Compound; Symmetry; Case; Theory; Result
HfZr3Sb2P2; P3m1; (11-20) surface, 9.5 Å film; HSEsol; workfunction 4.1 eV
SrRu4Sb12; Im-3; Bi substituting for Sb, 1 in 24; r2SCAN+D3(BJ)-ATM; energy of substitution 0.5 eV
Y5CuGa4; P4/mmm; (101) surface, 13.7 Å film; HISS; computed band gap 0.0 eV
Pd2Ni2AgIn5(11-20) surface; P3m1; film thickness 6.6 Å; r²SCAN; specific surface energy 1.0 J m-2